Relaxed structures from a DFT study of these cases:
- an N vacancy with added 2 H near the interface of Al2SiO5 on GaN(0001)
- an N vacancy near the interface of Al2SiO5 on GaN(0001)

They can include metastable forms and reference structures, such as a clean host or a free molecule. Learned potentials proposed many of the starting structures, and made any amorphous part.

A periodic cell (Al30Ga75H6N74O76Si15, charge +2, net moment 1 μB), relaxed in r2SCAN:
276
Lattice="11.4785 0 0 -0.4415 11.47 0 0.5053 -0.5656 23.5528" pbc="T T T"
N 3.584 0.933 0.029
N 0.99 10.147 0.033
N 0.464 1.673 0.055
N 2.691 3.973 0.081
N 8.068 5.564 0.073
N 10.275 7.858 0.057
N 7.231 8.617 0.051
N 9.376 10.881 0.077
Ga 8.456 0.734 0.498
Ga 5.381 1.505 0.489
Ga 7.566 3.746 0.542
Ga 3.631 7.543 0.537
Ga 10.682 3.015 0.638
Ga 4.503 4.528 0.569
Ga 1.41 5.307 0.617
Ga 9.869 6.017 0.598
Ga 6.69 6.836 0.622
Ga 0.577 8.343 0.646
Ga 5.843 9.843 0.565
Ga 2.81 10.566 0.585
Ga 2.239 2.203 0.679
Ga 8.933 9.091 0.72
Ga -0.336 11.387 0.708
N 8.465 0.698 2.484
N 5.392 1.457 2.479
N 7.592 3.753 2.513
N 4.507 4.513 2.546
N 3.611 7.575 2.538
N 5.84 9.891 2.535
N 2.286 2.205 2.612
N 10.68 2.992 2.588
N 1.419 5.311 2.572
N 9.819 6.053 2.563
N 6.717 6.822 2.583
N 0.556 8.347 2.586
N 8.941 9.111 2.641
N 2.752 10.63 2.557
N -0.352 11.386 2.631
Ga 5.828 3.243 3.145
Ga 6.711 0.196 3.16
Ga 3.639 0.937 3.178
Ga 0.515 1.711 3.225
Ga 8.901 2.479 3.161
Ga 2.744 4.017 3.165
Ga 11.135 4.781 3.195
Ga 8.041 5.538 3.169
Ga 4.941 6.302 3.16
Ga 1.878 7.077 3.22
Ga 10.27 7.827 3.22
Ga 7.151 8.604 3.197
Ga 4.074 9.352 3.17
Ga 0.999 10.127 3.224
Ga 9.345 10.908 3.215
N 6.714 0.19 5.137
N 8.91 2.474 5.128
N 5.827 3.245 5.117
N 2.737 4.018 5.132
N 11.135 4.773 5.148
N 8.041 5.537 5.137
N 4.942 6.307 5.13
N 3.624 0.95 5.16
N 0.519 1.706 5.179
N 1.864 7.083 5.176
N 10.266 7.843 5.177
N 7.15 8.606 5.16
N 4.066 9.368 5.153
N 0.99 10.138 5.188
N 9.359 10.902 5.172
Ga 5.395 1.471 5.743
Ga 2.287 2.244 5.737
Ga 7.59 3.751 5.75
Ga 4.505 4.526 5.745
Ga 11.567 -0.08 5.809
Ga 8.478 0.7 5.781
Ga 10.672 2.994 5.759
Ga 1.42 5.292 5.766
Ga 9.81 6.049 5.757
Ga 6.704 6.811 5.754
Ga 3.638 7.58 5.785
Ga 0.552 8.357 5.813
Ga 8.919 9.109 5.779
Ga 5.826 9.873 5.782
Ga 2.754 10.635 5.8
N 8.484 0.691 7.749
N 5.383 1.474 7.729
N 2.254 2.267 7.724
N 10.674 2.992 7.719
N 7.586 3.742 7.719
N 4.497 4.523 7.71
N 1.418 5.302 7.722
N 9.822 6.048 7.709
N 6.7 6.807 7.718
N 3.641 7.581 7.746
N 8.924 9.101 7.744
N 11.564 -0.09 7.792
N 0.569 8.384 7.784
N 5.82 9.87 7.759
N 2.756 10.661 7.828
Ga 6.71 0.19 8.331
Ga 3.598 1.02 8.257
Ga 0.49 1.712 8.347
Ga 8.922 2.483 8.35
Ga 5.811 3.266 8.343
Ga 2.741 4.053 8.35
Ga 11.141 4.771 8.331
Ga 8.046 5.543 8.292
Ga 10.27 7.831 8.335
Ga 4.945 6.289 8.382
Ga 1.882 7.072 8.368
Ga 7.158 8.579 8.352
Ga 4.069 9.335 8.427
Ga 9.344 10.869 8.405
Ga 0.992 10.158 8.461
N 8.064 5.536 10.227
N 6.705 0.187 10.287
N 0.489 1.687 10.32
N 8.941 2.484 10.323
N 5.783 3.226 10.306
N 2.737 4.057 10.332
N 11.16 4.752 10.291
N 1.893 7.056 10.308
N 10.303 7.804 10.277
N 7.159 8.555 10.316
N 4.955 6.225 10.351
N 4.095 9.238 10.409
N 9.318 10.847 10.397
N 1.01 10.181 10.52
Ga 2.226 2.297 10.799
Ga 7.593 3.787 10.84
Ga 9.823 6.031 10.839
Ga 8.468 0.715 10.946
Ga 6.721 6.76 10.901
Ga 0.559 8.298 10.921
Ga 5.878 9.846 10.882
Ga 11.487 -0.062 11.045
Ga 5.466 1.449 10.969
Ga 10.685 3.015 10.965
Ga 1.402 5.322 10.959
Ga 8.932 9.004 11.002
H 3.923 0.413 11.142
Ga 4.496 4.493 11.056
Ga 3.642 7.436 11.104
Ga 2.797 10.348 11.248
H 9.048 8.622 12.476
O 2.264 2.013 12.637
O 7.576 3.823 12.685
O 9.796 5.666 12.685
O 6.831 6.393 12.69
O 0.943 8.198 12.719
O 5.765 10.25 12.691
O 8.323 1.05 12.819
O 5.481 1.797 12.795
O 11.082 0.363 12.886
O 11.125 3.141 12.861
O 4.144 4.11 12.918
O 1.176 5.442 12.858
O 3.56 7.017 12.886
H 4.499 10.102 12.93
O 3.412 10.012 13.078
Al 7.137 2.269 13.417
Al 0.636 1.753 13.477
Al 11.13 4.815 13.495
Al 8.202 5.421 13.497
Al 3.867 2.205 13.577
Al 2.162 6.603 13.817
Al 9.504 0.17 13.876
O 8.088 10.077 13.929
Si 0.521 8.792 14.158
Si 6.441 10.042 14.167
Al 6.348 6.99 14.319
O 10.465 8.911 14.441
O 1.317 10.184 14.399
O 3.526 0.758 14.468
Si 4.262 4.706 14.463
Si 2.861 10.677 14.5
O 8.13 7.012 14.623
O 5.937 8.605 14.659
O 8.787 4.451 14.847
O 5.556 5.532 14.845
Al 8.819 8.618 14.832
O 1.133 7.521 15.05
O 0.882 1.709 15.138
O 7.095 2.391 15.081
O 4.036 3.184 15.127
O 2.95 5.485 15.112
O 6.432 -0.306 15.186
O 11.205 5.234 15.264
O 9.74 0.763 15.444
O 3.529 10.24 15.942
Si 9.771 4.741 16.025
O 8.55 9.316 16.349
Al 0.081 6.749 16.441
Al 1.063 0.844 16.567
Si 6.67 2.453 16.583
Al 5.623 -0.337 16.726
O 5.293 1.546 16.847
Al 3.612 2.454 16.816
O 10.119 3.357 16.845
O 9.694 6.107 16.941
O 0.769 10.599 16.869
Al 9.489 1.369 17.006
O 1.789 3.521 17.01
Al 2.783 5.083 17.005
O 6.626 3.913 17.207
O 2.699 0.997 17.277
O 11.132 8.186 17.334
O 1.452 6.211 17.426
O 7.764 1.601 17.512
Al 2.644 10.665 17.481
Al 11.716 3.253 17.73
O 4.036 3.939 17.749
O 3.876 6.637 17.693
O 6.697 6.799 17.701
Si 8.129 9.729 17.803
O 6.512 10.164 17.766
O 11.318 1.4 17.869
Si 0.365 9.439 17.954
O 9.364 -0.261 18.203
Al 8.416 6.736 18.217
O 1.994 9.076 18.22
O 4.203 10.861 18.277
Si 5.316 6.928 18.514
Al 2.404 7.353 18.468
Al 5.597 4.121 18.598
O 8.452 8.459 18.759
O 11.302 4.13 19.165
O 11.211 10.198 19.193
Al 10.732 0.161 19.256
O 8.801 5.311 19.256
O 4.965 8.334 19.26
Al 5.442 10.088 19.252
Al 7.539 1.734 19.388
O 9.163 2.546 19.411
O 5.393 5.62 19.544
O 6.2 2.829 19.623
Si 9.74 4.095 19.659
O 7.096 0.083 19.969
O 2.055 6.969 20.061
O 10.67 0.91 20.902
O 5.35 10.036 21.102
O 1.733 -0.366 21.282
O 7.664 1.989 21.333
O 1.408 2.575 21.295
O 10.1 3.814 21.285
O 2.322 4.734 21.306
O 9.377 7.313 21.286
O 6.348 7.514 21.346
O 8.043 9.86 21.339
O 4.606 2.618 21.405
O 0.228 8.654 21.443
O 2.928 9.059 21.357
Si 6.234 2.944 21.51
O 6.688 4.487 21.491
Al 5.668 5.89 21.505
O 0.26 6.025 21.464
Si 2.421 6.36 21.5
O 4.05 6.692 21.5
Al 4.603 8.45 21.547
Si 6.761 10.81 21.488
Al 9.431 2.145 21.551
Al 0.449 4.24 21.559
Al 7.925 8.146 21.706
Al 0.827 0.998 21.751
Al 3.045 3.211 21.784
Si 10.863 7.323 21.848
Si 1.514 9.6 21.805
H 4.041 0.368 22.56
H 8.532 5.012 22.605
H 9.883 10.237 22.61
N 7.18 -0.332 23.259
N 9.46 1.94 23.438
N 6.311 2.701 23.413
N 2.309 6.533 23.368
N 11.684 4.178 23.506
N 5.47 5.729 23.529
N 4.624 8.747 23.504

A periodic cell (Al30Ga75H6N74O76Si15, net moment 1 μB), relaxed in r2SCAN:
276
Lattice="11.4785 0 0 -0.4415 11.47 0 0.5053 -0.5656 23.5528" pbc="T T T"
N 3.577 0.936 0.019
N 0.456 1.675 0.048
N 7.223 8.619 0.047
N 0.984 10.151 0.027
N 2.685 3.978 0.074
N 8.06 5.567 0.069
N 10.269 7.862 0.054
N 9.367 10.885 0.072
Ga 8.448 0.739 0.505
Ga 5.372 1.51 0.493
Ga 7.558 3.748 0.545
Ga 3.626 7.548 0.543
Ga 10.674 3.018 0.638
Ga 4.496 4.532 0.575
Ga 1.404 5.311 0.619
Ga 9.862 6.019 0.603
Ga 6.681 6.839 0.626
Ga 0.572 8.348 0.65
Ga 5.835 9.846 0.572
Ga 2.804 10.569 0.589
Ga 2.232 2.205 0.678
Ga 8.924 9.095 0.723
Ga -0.344 11.39 0.709
N 8.451 0.701 2.481
N 5.381 1.46 2.469
N 7.579 3.755 2.508
N 4.499 4.516 2.54
N 3.602 7.58 2.532
N 5.829 9.897 2.533
N 2.742 10.632 2.547
N 2.275 2.207 2.599
N 10.669 2.995 2.578
N 1.409 5.315 2.565
N 9.808 6.056 2.558
N 6.706 6.827 2.579
N 0.546 8.351 2.581
N 8.929 9.114 2.637
N -0.363 11.387 2.623
Ga 6.694 0.204 3.177
Ga 3.628 0.94 3.188
Ga 0.506 1.713 3.229
Ga 8.891 2.482 3.169
Ga 5.815 3.241 3.161
Ga 2.735 4.018 3.173
Ga 11.125 4.782 3.2
Ga 8.029 5.54 3.176
Ga 4.93 6.304 3.171
Ga 1.868 7.079 3.226
Ga 10.259 7.831 3.227
Ga 7.138 8.609 3.208
Ga 4.06 9.359 3.186
Ga 0.991 10.132 3.237
Ga 9.333 10.912 3.224
N 6.689 0.201 5.141
N 3.608 0.952 5.138
N 8.897 2.476 5.122
N 5.81 3.24 5.118
N 2.727 4.019 5.12
N 11.123 4.774 5.142
N 8.027 5.539 5.132
N 4.929 6.312 5.128
N 0.504 1.707 5.164
N 1.852 7.084 5.168
N 10.251 7.845 5.172
N 7.134 8.613 5.16
N 4.048 9.377 5.152
N 0.977 10.141 5.184
N 9.339 10.906 5.168
Ga 11.553 -0.074 5.819
Ga 8.454 0.705 5.796
Ga 5.352 1.471 5.801
Ga 2.28 2.237 5.762
Ga 10.663 2.991 5.769
Ga 7.573 3.75 5.761
Ga 4.491 4.526 5.758
Ga 1.412 5.29 5.773
Ga 9.799 6.049 5.766
Ga 6.691 6.816 5.765
Ga 3.624 7.589 5.796
Ga 0.541 8.36 5.821
Ga 8.904 9.114 5.792
Ga 5.806 9.885 5.801
Ga 2.739 10.658 5.844
N 8.457 0.697 7.749
N 2.235 2.268 7.685
N 10.66 2.991 7.715
N 7.576 3.746 7.713
N 4.486 4.527 7.706
N 1.407 5.302 7.715
N 9.81 6.048 7.706
N 6.689 6.813 7.717
N 3.626 7.586 7.744
N 8.907 9.103 7.746
N 11.542 -0.089 7.782
N 5.322 1.475 7.753
N 0.551 8.373 7.773
N 5.8 9.882 7.763
N 2.733 10.671 7.821
Ga 11.134 4.767 8.336
Ga 8.033 5.543 8.302
Ga 10.255 7.831 8.346
Ga 6.667 0.219 8.362
Ga 0.496 1.715 8.358
Ga 8.911 2.486 8.362
Ga 5.796 3.257 8.365
Ga 2.725 4.03 8.352
Ga 4.928 6.29 8.387
Ga 1.869 7.067 8.377
Ga 7.134 8.592 8.365
Ga 4.036 9.354 8.437
Ga 9.325 10.879 8.415
Ga 3.528 1.034 8.532
Ga 0.977 10.153 8.465
N 8.07 5.556 10.23
N 6.689 0.225 10.304
N 0.505 1.678 10.319
N 8.951 2.494 10.324
N 5.837 3.282 10.308
N 2.737 3.997 10.314
N 11.161 4.746 10.288
N 4.943 6.24 10.343
N 1.882 7.026 10.312
N 10.282 7.795 10.283
N 7.133 8.571 10.319
N 4.062 9.26 10.409
N 9.295 10.851 10.398
N 0.944 10.115 10.488
Ga 2.432 2.071 10.661
Ga 7.606 3.8 10.844
Ga 9.829 6.022 10.84
Ga 8.443 0.729 10.946
Ga 10.724 2.99 10.948
Ga 1.434 5.255 10.941
Ga 6.708 6.769 10.893
Ga 0.549 8.269 10.923
Ga 5.845 9.887 10.884
Ga 11.488 -0.066 11.012
Ga 5.36 1.489 10.982
Ga 4.483 4.481 11.016
Ga 8.912 9.011 10.997
Ga 3.63 7.456 11.093
Ga 2.751 10.44 11.213
H 3.998 0.317 11.576
H 9.029 8.63 12.476
O 2.31 2.019 12.582
O 7.645 3.848 12.695
O 9.824 5.684 12.697
O 6.847 6.407 12.686
O 0.955 8.167 12.736
O 5.807 10.228 12.692
O 8.38 1.069 12.83
O 1.192 5.429 12.849
O 11.125 0.351 12.878
O 5.575 1.867 12.853
O 11.138 3.135 12.861
O 4.151 4.124 12.89
O 3.582 6.98 12.869
H 4.42 9.909 13.004
O 3.422 9.789 13.198
Al 0.708 1.756 13.408
Al 7.201 2.296 13.428
Al 3.907 2.175 13.516
Al 11.154 4.804 13.478
Al 8.225 5.441 13.49
Al 2.161 6.616 13.778
Al 9.558 0.182 13.863
O 8.123 10.097 13.956
Si 0.54 8.789 14.165
Si 6.465 10.051 14.155
Al 6.351 6.993 14.306
O 3.589 0.706 14.408
Si 4.259 4.705 14.423
O 1.327 10.181 14.434
O 10.485 8.885 14.467
Si 2.895 10.632 14.502
O 8.138 7.017 14.625
O 5.983 8.612 14.685
O 5.546 5.538 14.839
Al 8.824 8.625 14.825
O 8.771 4.482 14.869
O 0.93 1.711 15.087
O 7.223 2.365 15.109
O 4.039 3.173 15.092
O 2.949 5.479 15.098
O 1.158 7.521 15.062
O 6.462 -0.312 15.2
O 11.21 5.238 15.26
O 9.811 0.729 15.457
Si 9.779 4.754 16.022
O 3.545 10.253 15.98
Al 0.096 6.758 16.425
O 8.574 9.282 16.371
Al 1.066 0.85 16.52
Si 6.702 2.445 16.575
Al 5.619 -0.344 16.711
O 5.314 1.549 16.824
Al 3.633 2.455 16.761
O 10.118 3.364 16.845
O 0.777 10.615 16.893
Al 9.497 1.364 16.989
O 1.779 3.532 16.994
Al 2.781 5.082 16.962
O 9.711 6.114 16.951
O 2.705 1.014 17.246
O 6.638 3.904 17.206
O 1.461 6.21 17.42
O 11.157 8.183 17.354
O 7.781 1.597 17.533
Al 2.65 10.689 17.492
Al 0.239 3.256 17.721
O 4.038 3.939 17.715
O 3.884 6.648 17.685
O 6.705 6.798 17.711
Si 8.137 9.72 17.808
O 6.519 10.157 17.774
O 11.325 1.404 17.859
Si 0.379 9.445 17.964
O 9.371 -0.268 18.207
Al 8.427 6.742 18.211
O 2.009 9.086 18.232
O 4.211 10.888 18.296
Si 5.318 6.929 18.511
Al 2.407 7.353 18.456
Al 5.59 4.116 18.579
O 8.454 8.457 18.78
Al 10.744 0.167 19.241
O 11.306 4.125 19.166
Al 5.447 10.091 19.249
O 11.217 10.2 19.203
O 8.808 5.318 19.259
O 4.969 8.335 19.262
Al 7.538 1.738 19.39
O 9.162 2.553 19.432
O 5.384 5.613 19.536
O 6.195 2.831 19.618
Si 9.745 4.1 19.659
O 7.1 0.087 19.977
O 2.053 6.972 20.052
O 10.672 0.914 20.892
O 5.349 10.037 21.1
O 1.734 -0.361 21.279
O 7.657 1.997 21.333
O 1.407 2.577 21.291
O 10.102 3.825 21.287
O 2.317 4.738 21.3
O 9.374 7.314 21.288
O 6.345 7.512 21.341
O 8.039 9.859 21.342
O 4.599 2.625 21.396
O 0.224 8.657 21.44
O 2.923 9.062 21.35
Al 9.427 2.152 21.541
Si 6.229 2.948 21.509
O 6.685 4.492 21.485
Al 5.66 5.89 21.502
O 0.26 6.032 21.459
Si 2.415 6.365 21.494
O 4.045 6.695 21.491
Al 4.599 8.452 21.543
Si 6.758 10.81 21.492
Al 0.447 4.245 21.56
Al 0.822 1.001 21.748
Al 7.92 8.145 21.706
Al 3.04 3.216 21.783
Si 10.86 7.328 21.85
Si 1.511 9.604 21.805
H 4.035 0.368 22.551
H 8.524 5.015 22.602
H 9.87 10.241 22.606
N 7.173 -0.328 23.257
N 9.453 1.944 23.428
N 6.301 2.705 23.406
N 2.303 6.538 23.36
N 11.679 4.182 23.5
N 5.462 5.732 23.521
N 4.618 8.751 23.496

A periodic cell (Al30Ga75H6N74O76Si15, charge -1), relaxed in r2SCAN:
276
Lattice="11.4785 0 0 -0.4415 11.47 0 0.5053 -0.5656 23.5528" pbc="T T T"
N 3.577 0.939 0.014
N 0.456 1.677 0.045
N 7.226 8.62 0.032
N 0.987 10.153 0.025
N 2.686 3.981 0.071
N 8.063 5.569 0.064
N 10.274 7.863 0.055
N 9.368 10.886 0.064
Ga 8.447 0.741 0.494
Ga 5.373 1.511 0.489
Ga 7.56 3.749 0.538
Ga 3.628 7.551 0.535
Ga 10.673 3.021 0.632
Ga 4.498 4.535 0.572
Ga 1.406 5.315 0.616
Ga 9.864 6.021 0.602
Ga 6.683 6.842 0.618
Ga 0.577 8.349 0.65
Ga 5.837 9.846 0.562
Ga 2.809 10.57 0.584
Ga 2.233 2.208 0.675
Ga 8.923 9.097 0.717
Ga -0.344 11.392 0.705
N 8.454 0.705 2.472
N 5.383 1.464 2.462
N 7.582 3.76 2.501
N 4.502 4.52 2.534
N 3.605 7.584 2.525
N 5.832 9.901 2.523
N 2.745 10.636 2.539
N 2.276 2.212 2.594
N 10.67 3 2.57
N 1.412 5.321 2.559
N 9.811 6.061 2.555
N 6.71 6.832 2.57
N 0.55 8.356 2.578
N 8.932 9.119 2.63
N -0.361 11.39 2.617
Ga 6.696 0.208 3.175
Ga 3.631 0.943 3.186
Ga 0.506 1.716 3.225
Ga 8.893 2.486 3.166
Ga 5.818 3.244 3.158
Ga 2.738 4.023 3.17
Ga 11.128 4.786 3.198
Ga 8.031 5.545 3.174
Ga 4.933 6.309 3.169
Ga 1.872 7.085 3.225
Ga 10.263 7.837 3.227
Ga 7.141 8.614 3.206
Ga 4.065 9.364 3.184
Ga 0.995 10.137 3.236
Ga 9.335 10.917 3.224
N 6.692 0.209 5.134
N 3.609 0.957 5.129
N 8.9 2.481 5.115
N 5.815 3.245 5.11
N 2.73 4.03 5.109
N 11.127 4.78 5.135
N 8.033 5.547 5.126
N 4.934 6.317 5.121
N 4.054 9.382 5.144
N 0.501 1.709 5.153
N 1.855 7.093 5.163
N 10.259 7.855 5.17
N 7.14 8.62 5.154
N 0.982 10.149 5.178
N 9.345 10.913 5.166
Ga 11.561 -0.07 5.828
Ga 8.456 0.711 5.799
Ga 5.35 1.478 5.805
Ga 2.277 2.245 5.752
Ga 10.666 2.997 5.769
Ga 7.578 3.756 5.759
Ga 4.496 4.529 5.757
Ga 1.416 5.299 5.772
Ga 9.806 6.058 5.766
Ga 6.696 6.823 5.765
Ga 3.629 7.595 5.795
Ga 0.549 8.373 5.831
Ga 8.91 9.121 5.795
Ga 5.811 9.893 5.803
Ga 2.744 10.663 5.85
N 8.461 0.702 7.748
N 5.314 1.485 7.748
N 2.22 2.283 7.655
N 10.658 3.002 7.709
N 7.585 3.756 7.703
N 4.494 4.527 7.699
N 1.409 5.318 7.707
N 9.821 6.063 7.702
N 6.697 6.823 7.711
N 3.633 7.588 7.734
N 8.917 9.113 7.743
N 11.557 -0.087 7.789
N 0.564 8.39 7.781
N 5.81 9.895 7.756
N 2.745 10.672 7.809
Ga 2.722 4.032 8.34
Ga 11.14 4.776 8.338
Ga 8.045 5.553 8.296
Ga 6.657 0.238 8.364
Ga 0.498 1.726 8.358
Ga 8.913 2.492 8.367
Ga 5.808 3.256 8.366
Ga 4.934 6.292 8.381
Ga 1.879 7.077 8.387
Ga 10.269 7.847 8.351
Ga 7.141 8.606 8.368
Ga 4.047 9.358 8.443
Ga 9.336 10.889 8.421
Ga 1.009 10.168 8.501
Ga 3.498 1.042 8.56
N 8.099 5.575 10.22
N 6.684 0.25 10.296
N 0.49 1.688 10.31
N 8.955 2.495 10.323
N 5.89 3.293 10.3
N 2.731 4.026 10.289
N 11.164 4.757 10.289
N 4.963 6.219 10.327
N 1.892 7.042 10.32
N 10.31 7.824 10.283
N 7.15 8.583 10.312
N 4.106 9.201 10.385
N 9.32 10.86 10.399
N 1.026 10.149 10.532
Ga 2.418 2.099 10.665
Ga 7.641 3.825 10.847
Ga 9.852 6.052 10.841
Ga 1.44 5.27 10.944
Ga 6.719 6.778 10.867
Ga 0.579 8.304 10.943
Ga 5.837 9.888 10.916
Ga 11.524 -0.059 11.028
Ga 8.461 0.723 10.965
Ga 10.723 2.998 10.954
Ga 4.491 4.459 10.992
Ga 8.922 9.025 11
Ga 5.532 1.545 11.131
Ga 3.661 7.435 11.098
Ga 2.87 10.333 11.347
H 4.042 0.232 11.416
H 4.052 2.108 11.414
H 9.068 8.666 12.481
O 2.21 2.028 12.594
O 5.999 10.404 12.621
O 7.702 3.865 12.7
O 9.835 5.731 12.699
O 6.851 6.403 12.654
O 8.479 1.089 12.845
O 0.915 8.135 12.762
O 11.143 0.325 12.894
O 11.083 3.143 12.87
O 4.166 4.102 12.858
O 1.187 5.417 12.852
O 3.592 6.91 12.858
O 5.724 1.864 12.977
O 3.295 9.74 13.073
Al 0.664 1.769 13.431
Al 3.926 2.153 13.4
Al 7.335 2.318 13.489
Al 11.139 4.815 13.482
Al 8.235 5.474 13.488
Al 2.159 6.614 13.772
Al 9.588 0.131 13.883
O 8.155 10.069 14.007
Si 6.461 10.068 14.092
Si 0.544 8.787 14.194
O 3.596 0.677 14.287
Al 6.309 6.996 14.252
Si 4.254 4.68 14.392
Si 2.897 10.59 14.362
O 10.491 8.788 14.541
O 1.28 10.199 14.485
O 8.092 7.01 14.623
O 5.943 8.623 14.576
O 8.811 4.5 14.848
O 5.539 5.524 14.806
Al 8.811 8.598 14.856
O 4.042 3.142 15.04
O 0.876 1.76 15.111
O 2.947 5.45 15.084
O 1.204 7.526 15.083
O 6.525 -0.325 15.202
O 7.409 2.337 15.175
O 11.223 5.249 15.271
O 9.871 0.649 15.489
O 3.554 10.249 15.885
Si 9.791 4.757 16.027
Al 0.113 6.767 16.416
O 8.578 9.188 16.429
Al 1.052 0.829 16.491
Al 5.607 -0.376 16.648
Si 6.748 2.417 16.585
Al 3.663 2.427 16.693
O 5.347 1.533 16.779
O 10.113 3.361 16.849
Al 2.776 5.054 16.936
O 0.761 10.606 16.918
Al 9.501 1.325 16.988
O 1.772 3.527 17.001
O 9.702 6.113 16.956
O 2.719 0.994 17.162
O 6.66 3.88 17.208
O 1.47 6.193 17.413
O 11.171 8.156 17.401
Al 2.649 10.661 17.392
O 7.802 1.572 17.575
Al 11.714 3.24 17.714
O 4.052 3.912 17.669
O 3.893 6.632 17.673
O 6.706 6.788 17.722
Si 8.134 9.687 17.843
O 6.524 10.129 17.783
O 11.321 1.389 17.868
Si 0.395 9.429 17.987
O 9.381 -0.306 18.225
Al 8.431 6.739 18.212
O 2.031 9.071 18.203
O 4.202 10.857 18.231
Al 2.415 7.337 18.435
Si 5.314 6.914 18.51
Al 5.586 4.1 18.558
O 8.439 8.436 18.841
Al 10.759 0.147 19.241
O 11.309 4.113 19.166
Al 5.425 10.081 19.222
O 11.239 10.182 19.233
O 8.813 5.318 19.268
O 4.954 8.318 19.268
Al 7.537 1.735 19.403
O 9.16 2.556 19.471
O 5.374 5.592 19.53
O 6.192 2.829 19.619
Si 9.752 4.104 19.664
O 7.087 0.089 19.975
O 2.059 6.971 20.037
O 10.678 0.908 20.891
O 5.34 10.031 21.081
O 1.746 -0.356 21.287
O 7.651 1.991 21.341
O 1.409 2.577 21.291
O 10.112 3.836 21.294
O 2.318 4.738 21.294
O 9.381 7.304 21.294
O 6.346 7.502 21.331
O 2.919 9.053 21.347
O 8.033 9.86 21.338
O 4.598 2.621 21.397
O 0.225 8.66 21.445
Al 9.428 2.157 21.522
Si 6.227 2.946 21.506
O 6.687 4.489 21.485
Al 5.658 5.883 21.493
O 0.278 6.04 21.46
Si 2.408 6.367 21.483
O 4.043 6.688 21.485
Al 4.598 8.444 21.522
Si 6.748 10.806 21.481
Al 0.453 4.247 21.557
Al 0.823 1.001 21.746
Al 7.923 8.143 21.683
Al 3.04 3.217 21.781
Si 1.513 9.605 21.805
Si 10.866 7.329 21.853
H 4.034 0.372 22.546
H 8.531 5.018 22.597
H 9.872 10.243 22.598
N 7.168 -0.329 23.247
N 9.455 1.946 23.416
N 6.3 2.707 23.405
N 2.305 6.541 23.355
N 11.683 4.186 23.497
N 5.464 5.733 23.514
N 4.62 8.751 23.483
